DFT results

Calculations on the first transition state in the aqueous cleavage of the Ge-H bond of Ge(OH)3-H by F⁻ (3 further explicit waters, etchant at 1 mol/L, associative path; at this point: Ge-F forms) with ωB97M-V/SMD//B3LYP-D4 yield a Ge-H Wiberg bond order (bond to the leaving group) of 0.87, an IAO charge on the central Ge atom of 1.48 e, a leaving-hydrogen IAO charge of -0.12 e and a WBI of the forming Ge–F bond of 0.13.
With ωB97M-V/SMD//B3LYP-D4, we obtain for the transition state in the aqueous oxidation of the Ge-H bond of GeH3-H by peracetic acid (3 further explicit waters, etchant at 1 mol/L, one-step oxidation; at this point: Ge-O forms, H-O forms, Ge-H breaks and O-O breaks) (remark: probably too high, as this functional overestimates saddles with a long O-O bond) a Ge-H Wiberg bond order (bond to the leaving group) of 0.64, an IAO charge on the central Ge atom of 0.48 e, a leaving-hydrogen IAO charge of 0.02 e and a WBI of the forming Ge–O bond of 0.12.
With ωB97M-V/SMD//B3LYP-D4, we obtain for the transition state in the aqueous oxidation of the Ge-H bond of GeH3-H by HO2⁻ (3 further explicit waters, etchant at 1 mol/L, one-step oxidation; at this point: Ge-O forms, H-O forms, Ge-H breaks, O-O breaks and H transfer) (remark: probably too high, as this functional overestimates saddles with a long O-O bond) a Ge-H Wiberg bond order (bond to the leaving group) of 0.61, an IAO charge on the central Ge atom of 0.41 e, a leaving-hydrogen IAO charge of 0.07 e and a WBI of the forming Ge–O bond of 0.20.
With ωB97M-V/SMD//B3LYP-D4, we obtain for the second transition state in the aqueous oxidation of the Ge-H bond of Ge(SiH3)2(OH)-H (a cluster model of SiGe) by HO2⁻ (3 further explicit waters, etchant at 1 mol/L, multistep oxidation; at this point: H-O forms, Ge-H breaks and O-O breaks) (remark: probably too high, as this functional overestimates saddles with a long O-O bond) a Ge-H Wiberg bond order (bond to the leaving group) of 0.58, an IAO charge on the central Ge atom of 0.59 e and a leaving-hydrogen IAO charge of -0.02 e.
Calculations on aqueous Ge(SiH3)3-H (before any attack on the bond shown by the dash) with ωB97M-V/SMD//B3LYP-D4 yield a Ge-H Wiberg bond order (bond to the leaving group) of 0.97, an IAO charge on the central Ge atom of -0.13 e, a leaving-hydrogen IAO charge of -0.05 e, a highest occupied orbital eigenvalue ε_H of -9.609 eV and a LUMO energy level (E_LUMO, potentially a diffuse state) of 1.008 eV.
With ωB97M-V/SMD//B3LYP-D4, we obtain for the first transition state in the aqueous cleavage of the Ge-H bond of Ge(GeH3)F2-H (a cluster model of germanium) by HF (3 further explicit waters, etchant at 1 mol/L, associative path; at this point: Ge-F forms and H transfer) a Ge-H Wiberg bond order (bond to the leaving group) of 0.91, an IAO charge on the central Ge atom of 1.13 e, a leaving-hydrogen IAO charge of -0.09 e and a WBI of the forming Ge–F bond of 0.19.
Calculations on the first transition state in the aqueous oxidation of the Ge-H bond of Ge(SiH3)2F-H (a cluster model of SiGe) by H2O2 (3 further explicit waters, etchant at 1 mol/L, multistep oxidation; at this point: Ge-O forms and 2 H transfers) with ωB97M-V/SMD//B3LYP-D4 yield a Ge-H Wiberg bond order (bond to the leaving group) of 0.93, an IAO charge on the central Ge atom of 0.53 e, a leaving-hydrogen IAO charge of -0.10 e and a WBI of the forming Ge–O bond of 0.35.
Calculations on the transition state in the aqueous oxidation of the Ge-H bond of Ge(GeH3)2(OH)-H (a cluster model of germanium) by HO2⁻ (3 further explicit waters, etchant at 1 mol/L, one-step oxidation; at this point: Ge-O forms, H-O forms, Ge-H breaks, O-O breaks and 2 H transfers) with ωB97M-V/SMD//B3LYP-D4 (remark: probably too high, as this functional overestimates saddles with a long O-O bond) yield a Ge-H Wiberg bond order (bond to the leaving group) of 0.59, an IAO charge on the central Ge atom of 0.57 e, a leaving-hydrogen IAO charge of 0.06 e and a WBI of the forming Ge–O bond of 0.16.
Calculations on the intermediate in the aqueous cleavage of the Ge-H bond of Ge(SiH3)2F-H (a cluster model of SiGe) by water (3 further explicit waters, in pure water, associative path; at this point: adduct) with ωB97M-V/SMD//B3LYP-D4 yield a Ge-H Wiberg bond order (bond to the leaving group) of 0.94, an IAO charge on the central Ge atom of 0.50 e, a leaving-hydrogen IAO charge of -0.08 e and a Wiberg bond index of the newly formed Ge–O bond of 0.16.
With ωB97M-V/SMD//B3LYP-D4, we obtain for the transition state in the aqueous cleavage of the Ge-H bond of GeH2(SiH3)-H (a cluster model of SiGe) by HF (3 further explicit waters, etchant at 1 mol/L, direct path with no adduct; at this point: Ge-F forms, Ge-H breaks and 4 H transfers) a Ge-H Wiberg bond order (bond to the leaving group) of 0.46, an IAO charge on the central Ge atom of 0.48 e, a leaving-hydrogen IAO charge of -0.23 e and a WBI of the forming Ge–F bond of 0.29.
With ωB97M-V/SMD//B3LYP-D4, we obtain for the intermediate in the aqueous cleavage of the Ge-H bond of GeF3-H by F⁻ (3 further explicit waters, etchant at 1 mol/L, associative path; at this point: adduct) a Ge-H Wiberg bond order (bond to the leaving group) of 0.87, an IAO charge on the central Ge atom of 1.59 e, a leaving-hydrogen IAO charge of -0.12 e and a Wiberg bond index of the newly formed Ge–O bond of 0.72.
Calculations on the intermediate in the aqueous oxidation of the Ge-H bond of Ge(GeH3)2F-H (a cluster model of germanium) by H2O2 (3 further explicit waters, etchant at 1 mol/L, multistep oxidation; at this point: adduct) with ωB97M-V/SMD//B3LYP-D4 yield a Ge-H Wiberg bond order (bond to the leaving group) of 0.92, an IAO charge on the central Ge atom of 0.58 e, a leaving-hydrogen IAO charge of -0.10 e and a Wiberg bond index of the newly formed Ge–O bond of 0.46.
Calculations on the first intermediate in the aqueous cleavage of the Ge-H bond of GeF3-H by HF (3 further explicit waters, etchant at 1 mol/L, associative path; at this point: adduct) with ωB97M-V/SMD//B3LYP-D4 yield a Ge-H Wiberg bond order (bond to the leaving group) of 0.87, an IAO charge on the central Ge atom of 1.63 e, a leaving-hydrogen IAO charge of -0.09 e and a Wiberg bond index of the newly formed Ge–O bond of 0.38.
With ωB97M-V/SMD//B3LYP-D4, we obtain for the intermediate in the aqueous cleavage of the Ge-H bond of Ge(SiH3)(OH)2-H (a cluster model of SiGe) by water (3 further explicit waters, in pure water, associative path; at this point: adduct) a Ge-H Wiberg bond order (bond to the leaving group) of 0.89, an IAO charge on the central Ge atom of 0.98 e and a leaving-hydrogen IAO charge of -0.13 e.
With ωB97M-V/SMD//B3LYP-D4, we obtain for the intermediate in the aqueous cleavage of the Ge-H bond of Ge(GeH3)(OH)2-H (a cluster model of germanium) by HF (3 further explicit waters, etchant at 1 mol/L, associative path; at this point: adduct) a Ge-H Wiberg bond order (bond to the leaving group) of 0.90, an IAO charge on the central Ge atom of 1.04 e, a leaving-hydrogen IAO charge of -0.12 e and a Wiberg bond index of the newly formed Ge–F bond of 0.30.
Calculations on the transition state in the aqueous oxidation of the Ge-H bond of Ge(SiH3)3-H (a cluster model of SiGe) by peracetic acid (3 further explicit waters, etchant at 1 mol/L, one-step oxidation; at this point: Ge-O forms, H-O forms, Ge-H breaks and O-O breaks) with ωB97M-V/SMD//B3LYP-D4 (remark: probably too high, as this functional overestimates saddles with a long O-O bond) yield a Ge-H Wiberg bond order (bond to the leaving group) of 0.68, an IAO charge on the central Ge atom of -0.09 e, a leaving-hydrogen IAO charge of 0.04 e and a WBI of the forming Ge–O bond of 0.11.